- Y17Zr20N40 (No. 166): DFT-PBEsol magnetic moment 0.00 Bohr magnetons per atom
- WN2 (No. 187): DFT (r2SCAN) calculated E_g (direct) 1.55 eV